Q: What does PBEsol give for $\mathrm{Pt_{Ag}}$ in Ca$_{2}$Ni$_{3}$AgSb$_{4}$ in P$\bar{4}$m2, #115 (sublattice concentration 1/4)?
A: The density of states within about 0.4 eV of the Fermi level is 0.472 states/eV per atom.

Task: estimate the r²SCAN result for $\mathrm{Ru_{Co}}$ in Ti$_{2}$CoAl$_{3}$ in P6$_{3}$/mmc, #194 (doped with 16.7% ruthenium).
Answer: density of states within about 0.4 eV of the Fermi level 0.635 states/eV per atom, spin polarisation near the Fermi level 5.76 %, net spin moment of the cell 14.7 μB and largest spin moment on one atom 0.779 μB